Calculated properties

formula	space group	case	theory	remark	result
the gas-phase oxidative addition IrH(CO)3 + H2O → IrH2(OH)(CO)3	-	-	r2SCAN-D4//ωB97X-D3(BJ)	the same calculation in ωB97M-V missed its lab check on transition metals' reaction enthalpies	reaction enthalpy at 298 K 3.2 kJ/mol
(10-10) 180° domain wall in wurtzite GaN	-	(10-10) inversion domain boundary, IDB* structure, ε_xx = ε_yy = -2% with z ∥ c	HSE06 on r2SCAN+rVV10 geometries	not checked against measurements; small changes of the gap are unreliable	calculated band gap (of a single domain, on the supercell's k-mesh) 3.31 eV; calculated band gap (with the walls, on the supercell's k-mesh) 3.39 eV; valence band edge relative to a single domain's -0.03 eV; conduction band edge relative to a single domain's 0.05 eV
α-Al2O3	R-3c	C on Al's site next to F on O's site, charge 0	r²SCAN	-	Bader charge of Al (one atom 2.7 Å from the defect's centre) 2.52 e; Bader charge of Al (one atom 3.3 Å from the defect's centre) 2.52 e; Bader charge of O (one atom 3.3 Å from the defect's centre) -1.67 e; Bader charge of Al (mean over 2 atoms 3.6 Å from the defect's centre) 2.50 e; Bader charge of O (mean over 3 atoms 3.7 Å from the defect's centre) -1.67 e; Bader charge of O (one atom 3.8 Å from the defect's centre) -1.67 e
the gas-phase reaction ZnBr → Zn + Br	-	-	r2SCAN-D4//PBE0-D3(BJ)	-	bond dissociation enthalpy at 298 K 184.5 kJ/mol
reaction Ir(EtCp)(cod)* → Ir(cyclo[CCH2CH2CHCHCH2CH2CH])(EtCp)* + H* on Ir(111)	-	cod: 1,5-cyclooctadiene	rev-vdW-DF2	-	C-H distance in the transition state (breaking bond) 1.68 Å; magnitude of the transition state's imaginary frequency (rigid slab) 832 cm-1; net Bader charge on the adsorbate in the transition state 0.23 e; zero-point correction to the forward barrier -0.23 eV
zinc-blende ZnS(110), with one H2S for each top Zn, a third of them split into SH and H	-	surface S atom (bonded to 3 Zn, and to Hf of the adsorbate; 1.7 Å below the adsorbate-free surface's top heavy atom) beside the adsorbed product of the step S-H* + HfCl4 → S-HfCl3* + HCl, coverage 0.82 per nm²	r2SCAN on r2SCAN+rVV10 geometries	the surface is metastable, as it has a lower form; the product may have lower forms	Bader charge of S (ground state) -1.02 e; Bader charge of S (with the core hole, counting its charge) -0.65 e
arsenic triselenide	C2/m, no. 12	Al interstitial (Al_i), best-case growth conditions for incorporation, μ_Al = -2.17 eV with the elemental standard state as zero	r2SCAN+rVV10 with HSE06 band edges	a lower state may be missing; not checked against measurements	formation energy with Fermi level at valence band top (charge +3) 0.29 eV; formation energy with Fermi level at valence band top (charge +1) 0.67 eV; formation energy with Fermi level in mid gap 1.20 eV
N_O in a-InGaZnO4	-	at an O site originally bonded to In at 2.06 Å, Zn at 2.16 Å, In at 2.21 Å, In at 2.24 Å, Fermi level at the conduction band minimum, against ½N2 and ½O2	DD-PBE0	a learned potential made the glass; not checked against measurements, and a related check on crystals missed; one site in one model	formation energy (charge +1) 6.84 eV